Task: estimate the r2SCAN result for the neutral S_i defect in Sc2ZrS3 in P6_3/mmc (supercell of 36 atoms).
Answer: density of states within about 0.4 eV of the Fermi energy 0.472 states/eV per atom

Q: What does r2SCAN give for the (110) surface of Y3Cu in P4/mmm (film thickness 7.3 Å)?
A: The specific surface energy is 1.0 J/m2.

Q: What does r2SCAN give for the Zn_Nb defect (site 2 of 3) in 4H-NbSe2 in P-6m2 (site fraction 1/12)?
A: The density of states within about 0.4 eV of the Fermi energy is 0.718 states/eV per atom.

Task: estimate the HSE06 result for the (110) surface of Co2ZnAl3 in P4/mmm (6.1 Å film).
Answer: density of states within about 0.2 eV of the Fermi energy 0.233 states/eV per atom and largest local magnetic moment (spin contribution) 1.594 Bohr magnetons

Task: estimate the r2SCAN result for the neutral Ag_Y defect in Mg3Y3AgCuZn in P-6 (supercell of 27 atoms).
Answer: density of states within about 0.4 eV of the Fermi energy 0.728 states/eV per atom

Task: estimate the HSE06 result for the (101) surface of TiVGe in P4/nmm (film thickness 9.5 Å).
Answer: work function φ 3.1 eV

Task: estimate the HSE12 result for the (100) surface of V7Ru in I4/mmm (film thickness 6.3 Å).
Answer: calculated band gap Eg 0.0 eV

Q: What does r2SCAN give for the W_Zn defect in β-NaFeO2-type ZnGeN2 (site fraction 1/8) (remark: doubtful: the moment doesn't fit the electron count, so bands are partly filled on this k-mesh)?
A: The net spin magnetisation per cell is 1.769 Bohr magnetons and the largest local magnetic moment (spin contribution) is 1.008 Bohr magnetons.

Q: What does HSE12+SOC give for the (010) surface of CsPdBr3 in C2/m (film thickness 21.4 Å)?
A: The electron affinity (EA) is 4.2 eV.

Q: What does LDA give for the neutral V_S defect in Zn4S2SeTe in P-4m2 (vs. pure elements, 32 atoms/cell) (remark: doubtful: it includes the strain energy of another functional's geometry)?
A: The formation enthalpy is 3.9 eV.

Task: estimate the r2SCAN result for La2Y2Sb3Bi in I4/mmm.
Answer: mixing enthalpy with respect to I4/mmm La4Sb3Bi and I4/mmm Y4Sb3Bi 36.87 meV/atom

Task: estimate the r2SCAN result for the C_N defect (site 1 of 2) in In3N2As in P3m1 (site fraction 1/8).
Answer: unit cell dimension a 3.723 angstrom, c 9.621 angstrom, average distance from the dopant site to its 4 nearest neighbors 2.198 angstrom and relative change in mean atomic volume -0.181 %

Task: estimate the r2SCAN result for the neutral Se_Ni defect (4-fold site) in PdNi5Se8 in I-4m2 (supercell of 28 atoms).
Answer: density of states within about 0.4 eV of the Fermi energy 0.526 states/eV per atom

Task: estimate the r²SCAN+SOC result for the (100) surface of Pt4CuGa in C2/m (film thickness 11.0 Å).
Answer: specific surface energy 1.8 J/m2

Task: estimate the HSE06 result for MgZn2NiO4 in Cmmm.
Answer: bulk modulus B 188 GPa

Task: estimate the r2SCAN result for the Fe_Ru defect (4-fold site) in MgRu6As4 in P-6m2 (site fraction 1/18).
Answer: unit cell dimension a 7.192 angstrom, c 3.664 angstrom, average distance from the dopant site to its 4 nearest neighbors 2.367 angstrom and relative change in mean atomic volume -0.774 %

Task: estimate the PBEsol result for the Ni_Pd defect (10-fold site) in ScPdSn in P-62c (site fraction 1/12).
Answer: substitutional energy 0.8 eV

Task: estimate the HSE12+SOC result for the (100) surface of CuHg2BS4 in I-4 (film thickness 13.6 Å).
Answer: electron affinity (EA) 5.0 eV

Q: What does SOGGA11 give for RhNi3Se8 in P-3m1 (remark: doubtful: it includes the strain energy of another functional's geometry)?
A: The formation energy is -0.2 eV atom⁻¹.

Task: estimate the r2SCAN result for the Cd_Al defect (site 2 of 2) in Sc12InAl3 in P4/mmm (site fraction 1/6).
Answer: substitutional energy 0.5 eV

Task: estimate the rVV10 result for AsP in P3m1.
Answer: mean atomic volume 24 Å3/atom

Q: What does HISS give for the Bi_Si defect (site 2 of 5) in CaSi2O5 in P-1 (site fraction 1/8)?
A: The calculated largest energy gap near the Fermi level is 4.657 eV, the calculated energy separation between the highest filled and lowest empty states is 1.450 eV, the net spin magnetisation per cell is 1 Bohr magnetons and the largest local magnetic moment (spin contribution) is 0.196 Bohr magnetons.

Q: What does LDA give for the neutral Al_P defect (site 2 of 2) in GaAl5N4P2 in Cm (vs. pure elements, 24 atoms/cell) (remark: doubtful: it includes the strain energy of another functional's geometry)?
A: The formation enthalpy is 3.7 eV.

Task: estimate the optB88-vdW result for Ti3S4Te2 in C2/m.
Answer: mean atomic volume 23 Å3/atom